Calculated properties

Within scalar-relativistic r2SCAN, an isolated pair of neutral He and Co atoms (lowest electronic state found, spin-unrestricted) is found to have an expectation value of S² at a separation of 1.2 Å of 1.21, an expectation value of S² at a separation of 1.3 Å of 1.38, an expectation value of S² at a separation of 1.4 Å of 3.76, an expectation value of S² at a separation of 1.5 Å of 3.76, an expectation value of S² at a separation of 1.6 Å of 3.76 and an expectation value of S² at a separation of 1.8 Å of 3.75.